WC predicts that ScInGa2O6 [R3, rhombohedral] has a calculated smallest direct gap of 2.650 eV.

PBE0@PBE predicts that an isolated sheet of HfSn2S5Se has a calculated smallest direct gap of 2.620 eV.

PBEsol+SOC predicts that wurtzite CuI has a calculated smallest direct gap of 0.855 eV. Measurements on CuI (F-43m) find a band gap of 2.95 eV (298 K).

HSE06@PBE gives an isolated sheet of PbTe a calculated smallest direct gap of 1.461 eV.

PBE+D4 predicts that ordered MgCl1.5Br0.5 [P3m1, trigonal] has a calculated smallest direct gap of 4.590 eV.

HSE06@PBE predicts that W2MoO9 [Cmmm, orthorhombic] (+2% biaxial strain in the (010) plane, other dimensions held) has a calculated smallest direct gap of 2.469 eV.

HSE06@PBE predicts that ordered Ga0.5Al0.5N [P3m1, trigonal] has a calculated smallest direct gap of 3.986 eV.

GW (G₀W₀@PBE) gives CdZn2Te3 [P3m1, trigonal] a calculated smallest direct gap of 1.666 eV.

HSE06@PBE gives perovskite CsCdF3 (+1% biaxial strain in the (001) plane) a calculated smallest direct gap of 6.632 eV.

HSE06 predicts that SnSiO4 [Cmmm] (+2.4% biaxial strain in the (001) plane) has a calculated smallest direct gap of 3.351 eV.

HSE06@PBE predicts that an isolated sheet of HfSn2S4Se2 (+2.4% biaxial strain in its plane) has a calculated smallest direct gap of 1.877 eV.

LDA gives Na3AsS4 [I-43m, cubic] a calculated smallest direct gap of 1.148 eV.